Simulation summary

[r²SCAN] Cu2TiO4 in Fd-3m: magnetic moment = 0.29 μB/atom
[LDA] Hg3S2Se in P63mc, +3% biaxial strain in the (0001) plane, other dimensions held: energy relative to the unstrained cell = 19.94 meV/atom, mean in-plane stress, positive in tension = 3.866 GPa
[r²SCAN] RbRuS₂ in #15 (remark: doubtful: the average over energy may be far from the value at the Fermi level itself, and can even change the other way): density of states within about 0.2 eV of the Fermi level = 0.780 states/eV per atom
[rigid-ion Morse (force field)] K2NiF4-type Ca₂GeO₄, +1% uniaxial strain parallel to [110]: energy relative to the unstrained cell = 0.860 meV/atom, uniaxial stress, positive in tension = 2.328 GPa
[GGA-PBEsol] CsK₂Au₃C₆ in #12: electron effective mass = 0.39 m_e
[r²SCAN] Fe₅Co₃ in #139: density of states within about 0.2 eV of the Fermi level = 0.278 states/eV per atom, spin polarisation near the Fermi level = -4.62 %, shear modulus (Hill average) = 120.3 GPa, Young's modulus (Hill average) = 301.9 GPa, elastic constant C11 = 388.6 GPa, elastic constant C12 = 84.67 GPa
[GGA-PBEsol] RbIF₆ in #166: extinction coefficient at 193 nm = 0.557
[HSE] orthorhombic perovskite BaTiO₃, +4.5% shear deformation between [010] and [100]: calculated smallest direct gap = 4.253 eV, energy relative to the unstrained cell = 10.28 meV/atom, shear stress = 5.652 GPa [experiment: unstrained BaTiO3 (tetragonal, P4mm): smallest direct gap = 3.13 eV (single crystal, 298 K, from k^2 extrapolation, optical absorption edge)]
[SCAN] moissanite-6H (SiC): electron effective mass = 0.54 m_e [experiment: electron mass = 0.69 m_e (6H)]
[GGA-PBEsol] alpha-cristobalite SiO₂ in #92, +3% shear deformation between [001] and [110]: hole mass (harmonic mean over directions) = 1.797 m_e, energy relative to the unstrained cell = 2.987 meV/atom, shear stress = 2.131 GPa
[SevenNet-0 (machine-learned potential)] CoIr₂Pd₃ in #155: elastic constant C44 = 45.31 GPa, Poisson's ratio (Hill average) = 0.383, longitudinal speed of sound in a polycrystal = 4.416 km/s, transverse speed of sound in a polycrystal = 1.921 km/s, elastic Debye temperature = 266.2 K
[TM] CdZn4S2Se3 in Imm2 (remark: doubtful: it includes the strain energy of another functional's geometry): formation energy = -0.63 eV/atom
[HSE] CoAgBi6 in R-3: volume = 27.4 Å³/atom
[LDA] Sc₂RePt₃Si₄ in #115: formation energy = -0.89 eV/atom
[HSE12s+SOC] MgScIr4 in F-43m, +0.5% uniaxial strain along [111]: density of states within about 0.2 eV of the Fermi level = 0.706 states/eV per atom
[r²SCAN] Cu3AgCd2Si2Se4Te4 in C2: hole mass (harmonic mean over directions) = 0.275 m_e
[HSE] ThRhP in F-43m: calculated band gap = 1.30 eV
[GGA-PBEsol] Ru₂As₂TeSe in #2: volume = 18.6 Å³/atom
[HSE] Ag₂CuPO₄ in #1, -0.8% uniaxial strain parallel to [001]: calculated smallest direct gap = 2.166 eV, hole mass (harmonic mean over directions) = 2.454 m_e
[GGA-PBEsol] ZrCo₂SiGe in #107: volume = 13.6 Å³/atom
[rVV10] C₁₈H₁₀Cl₂O₂Te₂ in #2: hole mass (harmonic mean over directions) = 2.618 m_e
[WC] Ti₃Ru in #71: density of states within about 0.2 eV of the Fermi level = 1.124 states/eV per atom, mean Fermi velocity = 2.589 10⁵ m/s
[GGA-PBEsol] SnGe₁₄Si in #160: volume = 23.3 Å³/atom
[vdW-DF2] Li2MgCl2Br2 in Cmmm: elastic Debye temperature = 234.8 K